{"formula": "HfZrMoRh", "sg": "F-43m", "case": "Ag substituting for Rh, 1 in 8", "xc": "r2SCAN meta-GGA", "lattice constant a [angstrom]": 6.576, "mean dopant-site bond length (CN = 8) [angstrom]": 2.901, "atomic volume change ΔΩ/Ω_0 [%]": 0.823}
{"formula": "karrooite (MgTi2O5)", "sg": "Cmcm", "case": "Zr substituting for Ti, 1 in 12", "xc": "HSE06 hybrid DFT", "lattice constant a [angstrom]": 3.737, "lattice parameter b [angstrom]": 9.757, "length of lattice vector c [angstrom]": 10.04, "mean dopant-site bond length (CN = 6) [angstrom]": 2.075, "atomic volume change ΔΩ/Ω_0 [%]": 1.507}
{"formula": "HfTaVSi6", "sg": "P2", "case": "As dopant on a Si site (next to 1 Hf, 5 Si, 1 Ta and 3 V), 1 in every 24 substituted", "xc": "r2SCAN meta-GGA", "lattice constant a [angstrom]": 4.736, "lattice parameter b [angstrom]": 6.557, "length of lattice vector c [angstrom]": 4.788, "mean dopant-site bond length (CN = 10) [angstrom]": 2.718, "atomic volume change ΔΩ/Ω_0 [%]": 0.479}
{"formula": "In5BN3P3", "sg": "P3m1", "case": "Mg dopant on an In site (site 4 of 5), 20% Mg doping", "xc": "r2SCAN meta-GGA", "lattice constant a [angstrom]": 3.619, "length of lattice vector c [angstrom]": 18.66, "mean dopant-site bond length (CN = 4) [angstrom]": 2.137, "atomic volume change ΔΩ/Ω_0 [%]": -2.762}
{"formula": "HfZrGa2", "sg": "Cc", "xc": "r2SCAN meta-GGA", "lattice constant a [angstrom]": 5.442, "lattice parameter b [angstrom]": 5.442, "length of lattice vector c [angstrom]": 10.52}
{"formula": "Ga5PAs2Sb2", "sg": "Cm", "xc": "r2SCAN meta-GGA", "lattice constant a [angstrom]": 21.34, "lattice parameter b [angstrom]": 4.108, "length of lattice vector c [angstrom]": 5.806, "mass density [g/cm3]": 5.242, "average nearest-neighbor distance [angstrom]": 2.464, "interaxial angle β in the conventional cell [°]": 105.8}
{"formula": "AgInZrTe3", "sg": "P21/m", "xc": "DFT (PBEsol)", "lattice constant a [angstrom]": 8.741, "lattice parameter b [angstrom]": 4.082, "length of lattice vector c [angstrom]": 9.899, "mass density [g/cm3]": 6.891, "average nearest-neighbor distance [angstrom]": 2.887, "interaxial angle β in the conventional cell [°]": 108.0}
{"formula": "MgScCrS4", "sg": "Imma", "xc": "r2SCAN meta-GGA", "lattice constant a [angstrom]": 7.352, "lattice parameter b [angstrom]": 7.393, "length of lattice vector c [angstrom]": 10.42}
{"formula": "TiWSi4", "sg": "C2/m", "xc": "r2SCAN meta-GGA", "lattice constant a [angstrom]": 13.87, "lattice parameter b [angstrom]": 3.489, "length of lattice vector c [angstrom]": 7.060, "mass density [g/cm3]": 6.689, "average nearest-neighbor distance [angstrom]": 2.477, "interaxial angle β in the conventional cell [°]": 90.25}
{"formula": "V2MoO6", "sg": "P4_2/mnm", "xc": "r2SCAN meta-GGA", "lattice constant a [angstrom]": 4.662, "length of lattice vector c [angstrom]": 8.310, "mass density [g/cm3]": 5.402, "average nearest-neighbor distance [angstrom]": 1.913, "shortest interatomic distance [angstrom]": 1.881}
{"formula": "Sr2MgRh4As3", "sg": "C222", "xc": "r2SCAN meta-GGA", "lattice constant a [angstrom]": 5.950, "lattice parameter b [angstrom]": 5.952, "length of lattice vector c [angstrom]": 10.57}
{"formula": "ruthenium dinitride (RuN2)", "sg": "Pnnm", "case": "In dopant on a Ru site, 1 in every 8 substituted", "xc": "r2SCAN meta-GGA", "lattice constant a [angstrom]": 4.064, "lattice parameter b [angstrom]": 4.922, "length of lattice vector c [angstrom]": 2.786, "mean dopant-site bond length (CN = 6) [angstrom]": 2.227, "atomic volume change ΔΩ/Ω_0 [%]": 3.437}